Simulation summary

ordered Na0.5Li0.5NbO3 (space group R3, #146), +3% (11-20) biaxial strain, out-of-plane dimension fixed; DFT (PBEsol); strain-induced change in total energy: 9.690 meV atom⁻¹; average in-plane stress (σ_xx + σ_yy)/2 (tensile > 0): 4.189 GPa
Pb2ZrHfO6 (space group P4mm), +1% biaxial strain in the (001) plane; MACE-MPA-0 (machine-learned potential); strain-induced change in total energy: 2.027 meV atom⁻¹; average in-plane stress (σ_xx + σ_yy)/2 (tensile > 0): 2.193 GPa
ordered TiSi0.5Ge0.5 (space group P2/m, #10), ε = -3.6% along [100], all other strain components zero; PET-OMat-S (machine-learned potential); strain-induced change in total energy: 11.82 meV atom⁻¹; uniaxial normal stress (compression negative): -7.252 GPa
TiSe2 (titanium diselenide), sheet, ε_biax = +1.2% in plane; GFN1-xTB (tight binding); strain-induced change in total energy: 1.316 meV atom⁻¹; avg. in-plane σ_2D (tension > 0): 0.453 N/m
PbGe5 (space group C2/m), -1.5% uniaxial strain along [100]; DFT (PBEsol) (remark: doubtful); strain-induced change in total energy: 1.482 meV atom⁻¹
TaNbO5 (space group Pmm2), +1% biaxial strain in the (001) plane; SevenNet-l3i5+D3(BJ) (machine-learned potential); strain-induced change in total energy: 2.424 meV atom⁻¹; average in-plane stress (σ_xx + σ_yy)/2 (tensile > 0): 3.042 GPa
BiTe (bismuth monotelluride) (space group P-3m1, #164), +0.8% isotropic strain within the (0001) plane; GFN1-xTB (tight binding); strain-induced change in total energy: 0.620 meV atom⁻¹; average in-plane stress (σ_xx + σ_yy)/2 (tensile > 0): 0.395 GPa
ordered W0.5Mo0.5SSe (space group P-6m2, #187), ε = +1.5% along [1-100], all other strain components zero; PET-MAD-S 1.6+D3(BJ) (machine-learned potential); strain-induced change in total energy: 3.003 meV atom⁻¹; uniaxial normal stress (compression negative): 3.209 GPa
Nb2O5 (niobium pentoxide) (space group Cmmm, #65), under uniaxial strain of -1.2% in the [100] direction; WC; strain-induced change in total energy: 1.460 meV atom⁻¹; uniaxial normal stress (compression negative): -2.692 GPa
Pb5SSe4 (space group I4/mmm), -0.75% biaxial strain in the (110) plane; DFT (PBEsol); strain-induced change in total energy: 1.584 meV atom⁻¹; average in-plane stress (σ_xx + σ_yy)/2 (tensile > 0): -1.189 GPa
rutile SnO2 (space group P42/mnm), +1.6% biaxial strain in the (001) plane, other dimensions held; PET-MAD-S 1.6 (machine-learned potential); strain-induced change in total energy: 7.631 meV atom⁻¹; average in-plane stress (σ_xx + σ_yy)/2 (tensile > 0): 6.037 GPa
BC2N (space group P222_1, #17), -2.4% (010) biaxial strain, out-of-plane dimension fixed; DFT (r2SCAN) (remark: doubtful: it includes the strain energy of another functional's geometry); strain-induced change in total energy: 26.97 meV atom⁻¹